Calculations on Sc₄ZrP₅ (space group #71) with r2SCAN yield a density of 3.79 g/cm³, a formation energy with respect to competing phases of 2 meV per atom, an atomization energy per atom of 5.55 eV/atom and an electronic DOS g(EF) of 0.19 per eV per atom.
With r2SCAN, we obtain for La₅GaTi₄O₁₇ (space group #58) an ε_elec from r2SCAN of 5.16.